DFT-r2SCAN predicts that YTaB4 (P6/mmm) has a bulk modulus of 233 GPa. DFT-r2SCAN predicts that Cd3SiO5 (cadmium oxyorthosilicate) (No. 129) has a bulk modulus of 140 GPa. harmonic phonons (r²SCAN, with PBEsol+U's Born charges) predicts that CoPt3O6 (No. 65) has a lowest optical phonon at Γ (negative if imaginary) by r2SCAN of 105 cm⁻¹, a highest phonon at Γ without the LO shift by r2SCAN of 738 cm⁻¹, a lowest phonon among the waves that double the cell (negative if imaginary) by r2SCAN of 50 cm⁻¹, a most imaginary phonon (negative, or 0 if there is none) by r2SCAN of 0 cm⁻¹, a top of the phonon spectrum by r2SCAN of 777 cm⁻¹ and a mean phonon frequency by r2SCAN of 393 cm⁻¹. HSE06+D3 gives IOF3 (iodine oxytrifluoride) (No. 19) a highest vibration at Γ, without the longitudinal shift, in HSE06 of 880 cm⁻¹, a share of the strongest infrared line in the strength of all, in HSE06 of 24 %, a strength of the strongest infrared line in HSE06 of 496 km/mol per formula unit, a strength per volume of all the infrared lines in HSE06 of 26.62 km/mol per Å³ and a frequency of the strongest infrared line in HSE06 of 501 cm⁻¹. strained cells' levels (r²SCAN, without spin-orbit coupling) predicts that Ba4Cu2O7 (No. 14) has a holes' deformation potential of 1.5 eV. DFT-r2SCAN predicts that Ca8Ga8O19 (No. 8) has a formation energy of -2.56 eV per atom. DFT-r2SCAN predicts that MnPd6Zn5 (021) (No. 65) has a surface energy of 1.64 J/m². DFT-r2SCAN predicts that Fe5Ge2B (I4/mcm) (remark: the magnetic order is undecided) has a net magnetic moment of 1.39 μB per atom.